We ran PET-OMat-S (machine-learned potential) on WSi2C3 [Imm2] and found that its volume per atom is 11 Å3/atom.